The point defect Si_P (site 4 of 6) in trigonal AlB2P3 [P3m1] (1 of 18 replaced) was studied in HSE, where its theoretical HOMO-LUMO energy gap ΔE_HL equals 0.000 eV.

Within DD-RSH-CAM, the point defect V_O× (site 7 of 7) in triclinic Gd2CuS2Te2O14 [P-1] (calculated in a cell of 42 atoms) is found to have a theoretical HOMO-LUMO energy gap ΔE_HL of 6.462 eV, a total magnetic moment per cell of 30 Bohr magnetons and a highest spin magnetic moment among all atomic sites of 6.988 Bohr magnetons.

cubic ZrRuIrAl [F-43m] was studied in LDA, where its theoretical HOMO-LUMO energy gap ΔE_HL equals 0.026 eV.

Within HSE, the point defect Zn_N× in tetragonal AcZn2VN4 [I-42m] (calculated in a cell of 32 atoms) is found to have a theoretical HOMO-LUMO energy gap ΔE_HL of 0.597 eV, a total magnetic moment per cell of 1 Bohr magnetons and a highest spin magnetic moment among all atomic sites of 0.812 Bohr magnetons.

Within HSE, Rh substituting for Al in Ta3Al2C [P4132] (1 in 8) is found to have a theoretical HOMO-LUMO energy gap ΔE_HL of 0.000 eV.

Within SCAN, In substituting for Hg in RbHgSbSe3 [P21/c] (1 in 4) is found to have a theoretical HOMO-LUMO energy gap ΔE_HL of 0.000 eV.

The point defect Ge_C in rhombohedral graphite (C) (1 of 64 replaced) was studied in PBE0-1/3, where its theoretical HOMO-LUMO energy gap ΔE_HL equals 0.018 eV.

The point defect As_Cd in stannite Cu2CdSiTe4 [I-42m] (1 of 4 replaced) was studied in HSE, where its theoretical HOMO-LUMO energy gap ΔE_HL equals 0.000 eV.

Within GGA-PBEsol, the point defect In_Ga (site 2 of 6) in monoclinic Ga6As5Sb [Pm] (1 of 24 replaced) is found to have a theoretical HOMO-LUMO energy gap ΔE_HL of 0.000 eV.

Within PBEsol+U, N substituting for O (site 1 of 4) in MgZn3O4 [Pmc21] (12.5% N) is found to have a theoretical HOMO-LUMO energy gap ΔE_HL of 0.000 eV.

Within HISS, the point defect V_Mg× (site 2 of 2) in orthorhombic Mg3MnO4 [Cmmm] (calculated in a cell of 32 atoms) is found to have a theoretical HOMO-LUMO energy gap ΔE_HL of 3.020 eV, a total magnetic moment per cell of 0.000 Bohr magnetons and a highest spin magnetic moment among all atomic sites of 4.362 Bohr magnetons.

Within r²SCAN, the point defect V_Sn× (site 3 of 5) in orthorhombic SiSn [Imm2] (calculated in a cell of 30 atoms) is found to have a theoretical HOMO-LUMO energy gap ΔE_HL of 0.000 eV.